ordered CaAl1.5Ga0.5B2O7 [R3, No. 146] by HSE (remark: doubtful: it includes the strain energy of another functional's geometry) → energy of mixing from CaAl2B2O7 and CaGa2B2O7 in the R-3c structure -0.335 meV/atom